Simulation summary

the gas-phase protolysis Rh(acac)3 + CH3OH → Rh(CH3O)(acac)2 + Hacac, Hacac: acetylacetone (enol), acac: acetylacetonate / transition-state theory with Eckart tunneling on ωB97M-V//ωB97X-D3(BJ) (remark: this method missed its lab check on rates; in ωB97M-V at 300 °C it's limited by the products' separation, so only an upper bound; a second search found a slower path, over a saddle) / log₁₀[k∞(100 °C)/(cm³ molec⁻¹ s⁻¹)] -28.0 / log₁₀[k∞(200 °C)/(cm³ molec⁻¹ s⁻¹)] -23.5 / log₁₀[k∞(300 °C)/(cm³ molec⁻¹ s⁻¹)] -20.8 / log₁₀[k∞(400 °C)/(cm³ molec⁻¹ s⁻¹)] -19.4
NH2 adsorbed on bare C54-TiSi2(001), coverage 0.64 per nm², intact / RPBE (remark: the thin slab distorts; the surface is metastable, as it has a lower form) / shortest N-Ti bond length between adsorbate and surface 2.29 angstrom
baddeleyite-type hafnium(IV) oxide, native oxygen interstitial, total magnetic moment 0 μB for q = +2 and 1 μB for q = +1 / HISS (remark: a lower electronic state was found; the carrier changes its orbital on the way; the host also self-traps holes; such barriers missed their lab check, and real ones can be far lower) / height of the crossing point above the initial-state minimum in the configuration coordinate diagram, hole capture at q = +1 0.20 eV
Ru(CH3NC(CH3)NCH2) fragment adsorbed on the (10-11) surface of ruthenium / rev-vdW-DF2 (remark: this method missed its lab check) / formation energy w.r.t. Ru(s) + CH4(g) + NH3(g) + H2(g) 3.50 eV
Ge(001)-(2×1)-H surface, reaction Sn (second layer) + Ge (top layer) → Sn (top layer) + Ge (second layer) (direct exchange between the top two layers; the two bonded atoms swap places directly, with no adatom or vacancy to help), cell cross-section 2.56 nm² parallel to the surface / transition-state theory on RPBE//r2SCAN+rVV10 (remark: not checked against measurements) / log k (base 10, s⁻¹), 300 °C -2.9 / log k (base 10, s⁻¹), 400 °C -0.3 / log k (base 10, s⁻¹), 500 °C 1.6
gas-phase ion-pair process e⁻ + SiCl3(OH) → SiCl3⁺ + OH⁻ + e⁻ / ωB97M-V//ωB97X-D3(BJ) (remark: not checked against measurements) / thermochemical threshold at 0 K 11.61 eV
rutile SnO2 (P42/mnm), Ni on Sn's site / r²SCAN / net atomic charge of Ni from Bader analysis, defect charge state 0 1.62 e / net atomic charge of Ni from Bader analysis, defect charge state -2 1.37 e
SiBrCl2 adsorbate on the silicon-terminated (112) face of tetragonal-phase WSi2 / RPBE//rev-vdW-DF2 (remark: the same calculation in rev-vdW-DF2 missed its lab check; some starts fell apart, so it may be short-lived) / E_f (vs. HCl(g), SiH4(g), HBr(g), H2(g)) -2.64 eV